According to r2SCAN, Ag₅F₁₂Sc₂ (space group No. 12) has an electrons per atom (filled shells, Ag 4d) of 9.8, a band centre from the valence band top (filled shells, Ag 4d) of -1.52 eV, an electrons per atom (filled shells, Sc 3d) of 1.0, a band centre from the valence band top (filled shells, Sc 3d) of -4.50 eV, an electrons per atom (filled shells, F 2p) of 5.6 and a band centre from the valence band top (filled shells, F 2p) of -3.89 eV.
At the r2SCAN level, Ga₄In₂O₉ (space group No. 165) shows an electrons per atom (filled shells, In 5s) of 0.5, a band centre from the valence band top (filled shells, In 5s) of -4.58 eV, an electrons per atom (filled shells, In 5p) of 0.7, a band centre from the valence band top (filled shells, In 5p) of -2.95 eV, an electrons per atom (filled shells, Ga 4s) of 0.5 and a band centre from the valence band top (filled shells, Ga 4s) of -5.36 eV.